rhombohedral indium oxide, Mo atom occupying an In lattice site (Mo(In)), 1 out of 16
functional: r2SCAN meta-GGA
cell spin magnetic moment: 2.926 μB
maximum spin magnetic moment on a single atom: 1.660 μB

hexagonal germanium dioxide, Al atom occupying a Ge lattice site (Al(Ge)), 16.7% Al-doped
functional: LAK
cell spin magnetic moment: 1 μB
maximum spin magnetic moment on a single atom: 0.381 μB

Sn4S5Se3 (P1), P substituting for S (site 5 of 5), 1 in 10
functional: r2SCAN+D3(BJ)
cell spin magnetic moment: 1 μB
maximum spin magnetic moment on a single atom: 0.317 μB

ordered WS0.5Se1.5 (No. 156), Bi atom occupying a S lattice site (Bi(S)), 1 out of 4
functional: DFT-LDA
remark: doubtful
cell spin magnetic moment: 0.000 μB
maximum spin magnetic moment on a single atom: 0.000 μB

Ga2AlPAs2 (No. 156), Si atom occupying a Ga lattice site (Si(Ga)) (next to 4 As), 25% Si-doped
functional: WC
remark: doubtful
cell spin magnetic moment: 0.151 μB
maximum spin magnetic moment on a single atom: 0.025 μB

Ga6P3As2Sb (No. 156), neutral Ga monovacancy (V(Ga)) (next to 4 P), simulation box of 36 atoms
functional: DFT (PBE)
remark: doubtful: the moment doesn't fit the electron count, so bands are partly filled on this k-mesh
cell spin magnetic moment: 0.556 μB
maximum spin magnetic moment on a single atom: 0.089 μB

ScGaAl2O6 (R3), Ge substituting for Al (site 2 of 2), 1 in 8
functional: DFT-LDA
cell spin magnetic moment: 0.971 μB
maximum spin magnetic moment on a single atom: 0.506 μB

cesium chloride (No. 65), S atom occupying a Cl lattice site (S(Cl)), doped with 12.5% sulfur and biaxially strained by -3% in the (110) plane
functional: DFT (PBE)
cell spin magnetic moment: 1 μB
maximum spin magnetic moment on a single atom: 0.716 μB

Ca3PbF8 (No. 221), neutral F monovacancy (V(F)), simulation box of 24 atoms
functional: r2SCAN meta-GGA
cell spin magnetic moment: 1 μB
maximum spin magnetic moment on a single atom: 0.408 μB

Hf3SnO8 (No. 71), neutral Hf monovacancy (V(Hf)) (site 2 of 2), simulation box of 24 atoms
functional: DFT (PBE)
remark: doubtful
cell spin magnetic moment: 4 μB

lithium aluminum hydride (No. 215), Ge atom occupying an Al lattice site (Ge(Al)), 1 out of 8
functional: DFT (PBEsol)
remark: doubtful
cell spin magnetic moment: 0.331 μB
maximum spin magnetic moment on a single atom: 0.004 μB

ordered Ge0.5Si2.5N4 (No. 82), neutral Si monovacancy (V(Si)) (site 1 of 2), simulation box of 28 atoms
functional: DFT-LDA
cell spin magnetic moment: 4 μB
maximum spin magnetic moment on a single atom: 0.253 μB

LiSi2N3 (Cmc21), Sb substituting for Si, 1 in 12
functional: DFT (PBE)
cell spin magnetic moment: 0.999 μB
maximum spin magnetic moment on a single atom: 0.240 μB

tetragonal magnesium fluoride, O atom occupying a F lattice site (O(F)), doped with 25% oxygen and biaxially strained by -2.4% in the (001) plane
functional: PW91
cell spin magnetic moment: 1 μB
maximum spin magnetic moment on a single atom: 0.772 μB

beta-gallium selenide, As atom occupying a Se lattice site (As(Se)), 1 out of 16
functional: PBE+D3(BJ)
remark: doubtful
cell spin magnetic moment: 0.207 μB
maximum spin magnetic moment on a single atom: 0.024 μB

matlockite-type BaFI, Te atom occupying an I lattice site (Te(I)), 1 out of 8
functional: r2SCAN+D3(BJ)-ATM
cell spin magnetic moment: 1 μB
maximum spin magnetic moment on a single atom: 0.636 μB